Calculated properties

We ran r2SCAN meta-GGA on PtCo3Ge2 [P-6m2] and found that its net magnetic moment μ is 0.60 μB per atom.
We ran vdW-DF on CrTi2HfN4 [R3m] (at 8 GPa) and found that its net magnetic moment μ is 0.26 μB per atom.
When BaIrPtO6 [P312] is calculated with DFT-LDA, the net magnetic moment μ is 0.26 μB per atom.
We ran rVV10 on ZrTiVTe6 [Cm] (remark: not the ground state) and found that its net magnetic moment μ is 0.18 μB per atom.
We ran r2SCAN meta-GGA on Cr2NiAg [P4/mmm] (on the lattice of Cr2NiCu) and found that its net magnetic moment μ is 0.00 μB per atom.
When K2MoBr5I [I4mm] is calculated with r2SCAN meta-GGA, the net magnetic moment μ is 0.22 μB per atom.
When full-Heusler ZrCo2Ga [Fm-3m] (-2% biaxial strain in the (001) plane) is calculated with GGA-PBEsol, the net magnetic moment μ is 0.23 μB per atom.
We ran MVS on CoNi7 [Fm-3m] (-1.5% biaxial strain in the (001) plane) and found that its net magnetic moment μ is 0.90 μB per atom.
When Co2PdGeSi2 [P4/mmm] is calculated with PBEsol+SOC, the net magnetic moment μ is 0.18 μB per atom.
When Eu2Zn7Al [P-4m2] is calculated with HSE06 hybrid DFT, the net magnetic moment μ is 1.45 μB per atom.
We ran HISS on CoZr4N5 [I4/m] (spins alternating (001) planes) and found that its net magnetic moment μ is 0.00 μB per atom.
When C10H14N4NiO10 [P-1] is calculated with HSEsol, the net magnetic moment μ is 0.05 μB per atom.
We ran sX-LDA on PbMoF6 [P312] (-1.5% uniaxial strain along [0001]) and found that its net magnetic moment μ is 0.25 μB per atom.
We ran HSE06+D3(BJ) on CuAl2GeO6 [P-3m1] and found that its net magnetic moment μ is 0.11 μB per atom.
When Hf3RhCo4Ir4 [P2/m] is calculated with HSE06 hybrid DFT, the net magnetic moment μ is 0.69 μB per atom.
When TiCrPd4 [C2/m] is calculated with GGA-PBEsol (remark: not the ground state), the net magnetic moment μ is 0.40 μB per atom.
When VMnAl2 [P4/mmm] (+1.5% biaxial strain in the (001) plane) is calculated with PBEsol+SOC, the net magnetic moment μ is 0.52 μB per atom.
We ran r2SCAN-L on CoAu3 [I4/mmm] (remark: not the ground state) and found that its net magnetic moment μ is 0.49 μB per atom.
When Pt3Ni [P4/mmm] is calculated with r2SCAN meta-GGA, the net magnetic moment μ is 0.50 μB per atom.
Measurements on PtNi3 (Cu3Au type (L1_2), ordered, Pm-3m) find a saturation moment per atom of 0.38 μB (annealed, ordered; extrapolated to 0 K). When Cu3Au-type PtNi3 (spins ferromagnetic) is calculated with HSEsol, the net magnetic moment μ is 0.78 μB per atom.
When Hf8FeCoZn2 [I4/mmm] is calculated with HSE06 hybrid DFT, the net magnetic moment μ is 0.13 μB per atom.
When MnSb4 [Fmmm] is calculated with PBEsol+SOC, the net magnetic moment μ is 0.00 μB per atom.
We ran OFR2 on Zn2VSe4 [I-4] and found that its net magnetic moment μ is 0.14 μB per atom.
We ran r2SCAN meta-GGA on CaCrCoC2 [I-4m2] and found that its net magnetic moment μ is 0.28 μB per atom.